1. AcCuOTe (space group #129), biaxial ε∥ = +1%, (001) plane: TM energy difference ΔE with respect to the unstrained lattice 1.356 meV atom⁻¹, mean in-plane stress σ∥ (positive = tensile) 1.071 GPa
2. Ba2MgF6 (space group #139), biaxial ε∥ = -0.75%, (001) plane: r2SCAN energy difference ΔE with respect to the unstrained lattice 0.656 meV atom⁻¹, mean in-plane stress σ∥ (positive = tensile) -0.961 GPa